According to HSE06 hybrid DFT, molybdenum in an interstitial position in corundum (alumina) has a r_min(Mo–O), charge state q = +6 of 1.75 angstrom, a r_min(Mo–O), charge state q = +2 of 2.07 angstrom, a r_min(Mo–O), charge state q = +1 of 2.11 angstrom, a r_min(Mo–O), charge state q = 0 of 2.17 angstrom and a r_min(Mo–O), charge state q = -2 of 2.16 angstrom.
According to DD-RSH-CAM, a molybdenum dopant on a tungsten site in tungsten trioxide (WO3) (space group P21/c, No. 14) has a r_min(Mo–O), charge state q = -2 of 1.69 angstrom and an off-center distance of the Mo dopant, charge state -2 of 0.11 angstrom.
At the DD-RSH-CAM level, interstitial Mo in cubic SrTiO3 (space group Pm-3m) shows a r_min(Mo–O), charge state q = +6 of 1.74 angstrom, a r_min(Mo–O), charge state q = +5 of 1.82 angstrom, a r_min(Mo–O), charge state q = +4 of 1.90 angstrom, a r_min(Mo–O), charge state q = +2 of 2.04 angstrom, a r_min(Mo–O), charge state q = +1 of 2.08 angstrom and a r_min(Mo–O), charge state q = 0 of 2.10 angstrom.
According to HSE06 hybrid DFT, molybdenum in an interstitial position in B-tantalum pentoxide (space group C2/c, No. 15) has a r_min(Mo–O), charge state q = 0 of 2.09 angstrom.
At the DD-RSH-CAM level, a molybdenum dopant on a cerium site in ceria (CeO2) (space group Fm-3m, No. 225) (remark: this charge state isn't settled) shows a r_min(Mo–O), charge state q = +3 of 1.77 angstrom and an off-center distance of the Mo dopant, charge state +3 of 0.07 angstrom.
At the r2SCAN meta-GGA level, molybdenum in an interstitial position in C-type dysprosium oxide shows a r_min(Mo–O), charge state q = 0 of 2.30 angstrom.
According to DD-RSH-CAM, molybdenum in an interstitial position in YAG (YAG) (space group Ia-3d, No. 230) has a r_min(Mo–O), charge state q = +6 of 1.75 angstrom, a r_min(Mo–O), charge state q = +5 of 1.75 angstrom, a r_min(Mo–O), charge state q = +4 of 1.86 angstrom, a r_min(Mo–O), charge state q = +3 of 2.00 angstrom, a r_min(Mo–O), charge state q = +2 of 2.00 angstrom and a r_min(Mo–O), charge state q = +1 of 2.10 angstrom.
According to DD-RSH-CAM, a molybdenum dopant on a germanium site in argutite (germanium dioxide) has a r_min(Mo–O), charge state q = +2 of 1.86 angstrom, an off-center distance of the Mo dopant, charge state +2 of 0.00 angstrom, a r_min(Mo–O), charge state q = +1 of 1.92 angstrom, an off-center distance of the Mo dopant, charge state +1 of 0.00 angstrom, a r_min(Mo–O), charge state q = 0 of 1.97 angstrom and an off-center distance of the Mo dopant, charge state 0 of 0.00 angstrom.
According to r2SCAN meta-GGA, interstitial Mo in rhombohedral YOF (space group R-3m) (remark: this charge state isn't settled) has a r_min(Mo–O), charge state q = 0 of 2.27 angstrom.
According to HSE06 hybrid DFT, molybdenum in an interstitial position in ferroelectric lithium tantalate (remark: the guest may have taken a host atom's site) has a r_min(Mo–O), charge state q = +6 of 1.80 angstrom, a r_min(Mo–O), charge state q = +5 of 1.81 angstrom, a r_min(Mo–O), charge state q = +4 of 1.94 angstrom, a r_min(Mo–O), charge state q = +3 of 2.09 angstrom and a r_min(Mo–O), charge state q = +2 of 2.12 angstrom.
According to HSE06 hybrid DFT, interstitial Mo in MgAl2O4 spinel (space group Fd-3m) (remark: this charge state isn't settled) has a r_min(Mo–O), charge state q = +5 of 1.82 angstrom, a r_min(Mo–O), charge state q = +4 of 1.99 angstrom, a r_min(Mo–O), charge state q = +3 of 2.03 angstrom, a r_min(Mo–O), charge state q = +2 of 2.09 angstrom, a r_min(Mo–O), charge state q = +1 of 2.14 angstrom and a r_min(Mo–O), charge state q = -1 of 1.95 angstrom.
According to DD-RSH-CAM, a molybdenum dopant on a gallium site in beta-gallium oxide (space group C2/m, No. 12) (Wyckoff position 4i, 4-fold coordinated by O, average bond length 1.85 Å) has a r_min(Mo–O), charge state q = +3 of 1.72 angstrom, an off-center distance of the Mo dopant, charge state +3 of 0.03 angstrom, a r_min(Mo–O), charge state q = +2 of 1.78 angstrom, an off-center distance of the Mo dopant, charge state +2 of 0.13 angstrom, a r_min(Mo–O), charge state q = +1 of 1.85 angstrom and an off-center distance of the Mo dopant, charge state +1 of 0.15 angstrom.